{"formula": "amorphous Ga-Zn oxide (Ga:Zn = 2:1)", "case": "Ga atom (bonded to 4 O; 4.00 Å from the defect) at interstitial H (charge +1; as a hydroxyl; nearest metals Ga at 2.3 Å, Zn at 2.6 Å, Zn at 2.6 Å, Ga at 3.0 Å and Zn at 3.3 Å)", "xc": "r2SCAN", "remark": "such values missed their lab check; a learned potential made the glass", "NQCC C_Q for Ga-71 [MHz]": -15.8, "ηQ": 0.76}
{"formula": "baddeleyite-type HfO2", "case": "nearest-neighbor Ti_{Hf}–Al_{Hf} pair, charge 0, spin 1/2, about C1 symmetry, nucleus: Al with 6 O at 1.85 to 2.10 Å, part of the defect, 2.1 Å from the atom with the most spin", "xc": "r2SCAN on HSE06 geometries", "remark": "a lower, rearranged state exists", "quadrupole coupling constant CQ(²⁷Al) [MHz]": 6.05, "∫(ρ↑ − ρ↓) dV over the atom's Voronoi cell [electrons]": -0.008}
{"formula": "CH3CH(CH3)OH* → CH3CH(CH3)O* + H* on Cp-precovered Rh(111) (1.9 Cp/nm²)", "case": "1.57 nm² cell", "xc": "harmonic transition-state theory on r2SCAN+rVV10//rev-vdW-DF2", "remark": "the same calculation in rev-vdW-DF2 missed its lab check on clean surfaces' barriers; the slab's lower magnetic state isn't used; may be too fast, as any rise to the separated fragments isn't counted", "decadic logarithm of the forward rate coefficient in s⁻¹ at 200 °C": 8.5, "decadic logarithm of the forward rate coefficient in s⁻¹ at 300 °C": 9.3, "decadic logarithm of the forward rate coefficient in s⁻¹ at 400 °C": 9.8}
{"formula": "amorphous oxide with a metal composition of In:Ga:Zn = 2:3:1", "case": "Ga atom (with a share of the trapped electrons; neighbours O at 1.88, 1.90 and 2.02 Å; nearest metal Ga at 2.44 Å; 1.7 Å from the defect) at an O vacancy (charge 0; the missing O was bonded to 2 Ga and 1 Zn; nearest metals Ga at 1.6 Å, Ga at 1.7 Å, Zn at 2.7 Å, Ga at 3.4 Å and Zn at 3.5 Å)", "xc": "HSE06 on r2SCAN geometries", "remark": "such values missed their lab check; a learned potential made the glass", "NQCC C_Q for Ga-71 [MHz]": 29.9, "ηQ": 0.45}
{"formula": "Al(CH3)2F adsorbed on Pt(111)", "xc": "detailed balance with unit sticking on r2SCAN+rVV10//rev-vdW-DF2", "remark": "the same calculation in rev-vdW-DF2 missed its lab check on binding energies; a bond is so stretched that an adsorbate may be little more than its pieces", "log10 of the thermal desorption rate constant k_des in s⁻¹ at 200 °C": -11.8, "log10 of the thermal desorption rate constant k_des in s⁻¹ at 300 °C": -6.6, "log10 of the thermal desorption rate constant k_des in s⁻¹ at 400 °C": -2.9}
{"formula": "reaction Ni(tmeda)Cl2* → Ni(tmeda)Cl* + Cl* on Ni/Si-terminated NiSi(111) precovered with 3.9 I per nm²", "case": "1.54 nm² cell, tmeda: tetramethylethylenediamine", "xc": "rev-vdW-DF2", "remark": "this method missed its lab check on clean surfaces' barriers", "intrinsic activation energy of the surface step, from the adsorbed reactant [eV]": 0.37}
{"formula": "bcc W Σ3 (111)[1-10] symmetric tilt grain boundary containing Re solute", "case": "one solute atom per 0.70 nm²", "xc": "RPBE", "remark": "the same calculation in r2SCAN missed its lab check", "E_seg at the most favorable segregation site, relative to a substitutional site in bulk W (negative if bound) [eV]": -0.69}
{"formula": "vapor-phase conversion of WH2(CH3)4 and SiH4 into WH3(CH3)3 and SiH3CH3 by exchange of ligands", "xc": "transition-state theory with Eckart tunneling on r2SCAN-D4//ωB97X-D3(BJ)", "remark": "not checked against measurements; part of the path wasn't followed, so the barrier may be higher", "log10 of the high-pressure-limit rate constant (cm³ molecule⁻¹ s⁻¹) at 100 °C": -21.2, "log10 of the high-pressure-limit rate constant (cm³ molecule⁻¹ s⁻¹) at 200 °C": -19.8, "log10 of the high-pressure-limit rate constant (cm³ molecule⁻¹ s⁻¹) at 300 °C": -18.9, "log10 of the high-pressure-limit rate constant (cm³ molecule⁻¹ s⁻¹) at 400 °C": -18.2}
{"formula": "MgO(100) after 2.8 per nm² O-to-2 F replacements on the bare surface", "case": "recoil ejection of MgF4 from the surface, kick along the outward normal to the group MgF4 as a whole with ligands that it shared with its neighbours, which has 4 F-Mg bonds to the surface and whose Mg is outermost, 1.41 nm² cell at 0 K", "xc": "PBEsol on r2SCAN geometries", "remark": "not checked against measurements", "single-point removal energy of neutral MgF4 with no geometry optimization [eV]": 15.31}
{"formula": "α-cristobalite SiO2(101) surface with 4.9 single silanol groups per nm²", "case": "band of the Mg-O stretch of OH2 bonded to Mg (one mode per cell) at the reacting site before the step Mg-O-H* + Hf(NMe2)4 → Mg-O-Hf(NMe2)3* + HNMe2 (earlier: MgCp2 binds at O-H and loses Cp as CpH, then H2O replaces the grafted group's Cp with OH, releasing CpH), 1.6 nm² cell", "xc": "PBEsol", "remark": "not checked against measurements; other bonds also changed, which the equation doesn't show; less sure, as it couples to atoms that were held; rough, from few k-points", "sum of the two in-plane components of the infrared intensity per cell [km/mol]": 2.4}
{"formula": "elementary step Si2Cl6* → 2 SiCl3* on a CoSi(100) slab exposing both Co and Si and precovered with 3.4 PF3/nm²", "case": "1.17 nm² cell", "xc": "harmonic transition-state theory on rev-vdW-DF2", "remark": "this method missed its lab check on clean surfaces' barriers; the barrier may be far too high, as the path may not begin at the reactant's lowest pose; may be too fast, as any rise to the separated fragments isn't counted; further bonds break past the saddle", "decadic logarithm of the forward rate coefficient in s⁻¹ at 200 °C": -7.1, "decadic logarithm of the forward rate coefficient in s⁻¹ at 300 °C": -3.6, "decadic logarithm of the forward rate coefficient in s⁻¹ at 400 °C": -1.2, "log10 of the unblocked reaction probability per gas-surface encounter at 300 °C (no blocking by the layer)": -13.0}
{"formula": "additional silver atom in the amorphous InGaZnO4 matrix", "case": "charge +1, Fermi level at mid-gap, mean over cells' lowest sites", "xc": "r2SCAN", "remark": "not checked against measurements; a learned potential made the glass", "insertion energy relative to bulk Ag [eV]": 0.08, "solution energy relative to an isolated Ag atom [eV]": -2.79}
{"formula": "amorphous oxide of In and Ga in the atomic ratio 1:2", "case": "O atom (bonded to 1 In and 2 Ga; 3.36 Å from the defect) at an O vacancy holding one H (charge -1; as H on metal; the missing O was bonded to 1 In and 2 Ga; nearest metals Ga at 1.6 Å, In at 1.7 Å, Ga at 2.1 Å, Ga at 3.2 Å and Ga at 3.8 Å)", "xc": "r2SCAN", "remark": "not checked against measurements; a learned potential made the glass; metals trap two of the electrons, and in HSE06 such forms are almost never as stable as charge +1; without the cell's charged background, about 0.2 eV higher per unit of positive charge; with the core hole its sign may differ", "initial-state oxygen 1s core-electron binding energy minus its mean value in the film without defects [eV]": 0.03, "change in the atom's initial-state O 1s binding energy on introducing the defect [eV]": -0.09}
{"formula": "Al(CH3)2Cl* dissociation to Al(CH3)Cl* and CH3* on Al–Ir-terminated IrAl(110) with an adlayer of 3.9 Al atoms nm⁻²", "case": "1.02 nm² cell", "xc": "rev-vdW-DF2", "remark": "this method missed its lab check on clean surfaces' barriers; the saddle is mainly another motion than the bond's breaking; further bonds break past the saddle", "Ea,app (from the gas-phase reactant) [eV]": -1.16}
{"formula": "amorphous phase of Ta2O5", "case": "one Kr atom, at one cell's lowest site, centred 2.58 Å from the nearest atom of the undisturbed glass, closest contact Kr to O 2.81 Å, at rest", "xc": "r2SCAN+rVV10", "remark": "a learned potential made the glass", "maximum guest harmonic frequency in the frozen-host approximation [cm⁻¹]": 150, "2nd highest harmonic frequency from the guest-only partial Hessian [cm⁻¹]": 100, "3rd largest harmonic wavenumber of the guest species with the host immobilized [cm⁻¹]": 80}
{"formula": "additional rhodium atom in the amorphous As2Se3 matrix", "case": "charge +2, Fermi level at mid-gap, mean over cells' lowest sites", "xc": "PBEsol on r2SCAN geometries", "remark": "not checked against measurements; a learned potential made the glass; the guest binds to a flaw of the glass in some cells; charge or spin leaves the guest in some cells", "insertion energy relative to bulk Rh [eV]": -0.02, "solution energy relative to an isolated Rh atom [eV]": -6.69}